{"formula": "Si3Ge (P-4m2 phase) in which phosphorus substitutes for 6.25% of the germanium (7.5×10²⁰ P atoms per cubic centimeter)", "case": "ordered-alloy model without spin-orbit coupling, periodic arrangement of neutral dopant atoms, undoped bulk r2SCAN cell dimensions", "xc": "LAK on r²SCAN geometries", "remark": "the same calculation in HSE06 missed its lab check; the sampled k-points may miss some valleys", "optical effective mass (undoped host with as many electrons in jellium) [m_e]": 0.456, "unscreened plasma energy (undoped host with as many electrons in jellium) [eV]": 1.51}
{"formula": "2H-MoSe2:Br (P63/mmc, 6.25% Se-site substitution, [Br] = 2.0×10²¹ cm⁻³)", "case": "layered bulk, neutral dopants in a periodic supercell, undoped r2SCAN+rVV10 lattice parameters, without SOC", "xc": "r²SCAN on r²SCAN+rVV10 geometries", "remark": "the same calculation in HSE06 missed its lab check; the sampled k-points may miss some valleys", "optical effective mass (undoped host with as many electrons in jellium) [m_e]": 0.773, "unscreened plasma energy (undoped host with as many electrons in jellium) [eV]": 1.90}
{"formula": "B-substituted 3C-SiC (F-43m) at a doping level of 3.0×10²¹ atoms/cm³ (6.25% of C lattice positions)", "case": "periodically repeated neutral dopants, lattice constants fixed at the undoped r2SCAN values, no SOC", "xc": "TASK on r²SCAN geometries", "remark": "the same calculation in HSE06 missed its lab check", "optical effective mass (undoped host with as many holes in rigid bands) [m_e]": 0.698, "unscreened plasma energy (undoped host with as many holes in rigid bands) [eV]": 2.44}
{"formula": "3C-SiC (F-43m) with Sb on 3.7% of the C sites (1.8×10²¹ cm⁻³)", "case": "periodic array of neutral dopants, at the undoped r2SCAN lattice, no spin-orbit coupling", "xc": "TASK on r²SCAN geometries", "remark": "the same calculation in HSE06 missed its lab check", "optical effective mass (undoped host with as many electrons in rigid bands) [m_e]": 0.356, "unscreened plasma energy (undoped host with as many electrons in rigid bands) [eV]": 2.63}
{"formula": "MoSe2 (2H polytype, P63/mmc) containing 3.2×10²⁰ V atoms per cm³ on 2% of its Mo lattice sites", "case": "layered bulk, neutral dopants in a periodic supercell, undoped r2SCAN+rVV10 lattice parameters, without SOC", "xc": "TASK on r²SCAN+rVV10 geometries", "remark": "the same calculation in HSE06 missed its lab check", "optical effective mass (undoped host with as many holes in rigid bands) [m_e]": 0.909, "unscreened plasma energy (undoped host with as many holes in rigid bands) [eV]": 0.700}
{"formula": "2H-MoS2:Ta (P63/mmc, 12.5% Mo-site substitution, [Ta] = 2.3×10²¹ cm⁻³)", "case": "layered bulk, neutral dopants in a periodic supercell, undoped r2SCAN+rVV10 lattice parameters, without SOC", "xc": "TASK on r²SCAN+rVV10 geometries", "remark": "the same calculation in HSE06 missed its lab check", "optical effective mass (undoped host with as many holes in rigid bands) [m_e]": 0.937, "unscreened plasma energy (undoped host with as many holes in rigid bands) [eV]": 1.84}
{"formula": "P-substituted 4H-SiC (P63mc, dopant concentration 3.8×10²⁰ cm⁻³, 0.781% of C positions)", "case": "neutral impurity under periodic boundary conditions, cubic-like (k) site surrounded by 4 Si, site-symmetry group 3m, cell held at the undoped r2SCAN lattice, without spin-orbit coupling", "xc": "LAK on r²SCAN geometries", "remark": "the same calculation in HSE06 missed its lab check; another form is close in energy, and other methods may prefer it", "optical effective mass (undoped host with as many electrons in rigid bands) [m_e]": 0.422, "unscreened plasma energy (undoped host with as many electrons in rigid bands) [eV]": 1.11}
{"formula": "Ga-doped SiGe (F-43m, 7.3×10²⁰ cm⁻³, 3.12% of Ge sites substituted)", "case": "ordered-alloy model without spin-orbit coupling, periodic arrangement of neutral dopant atoms, undoped bulk r2SCAN cell dimensions", "xc": "DFT-r2SCAN", "remark": "the same calculation in HSE06 missed its lab check", "optical effective mass (undoped host with as many holes in rigid bands) [m_e]": 0.317, "unscreened plasma energy (undoped host with as many holes in rigid bands) [eV]": 1.78}